First-principles data

## hydroxyl-covered monoclinic HfO₂(-111) with OH densities of 2.3 nm⁻² (terminal) and 2.3 nm⁻² (bridging), surface Hf atom (bonded to 6 O, and to O of the adsorbate; 1.8 Å below the adsorbate-free surface's top heavy atom) beside intact adsorbed H2O, surface coverage 0.76 nm⁻²
HSE06 ΔSCF on r2SCAN+rVV10 geometries results
remark: its lab check passed, but had no case like this; its calibration, in a metal, may not carry over; less sure for a transition metal in a compound
core-level Hf 4f7/2 binding energy (from the vacuum level of the adsorbate-free surface, calibrated to one measured line): 21.47 eV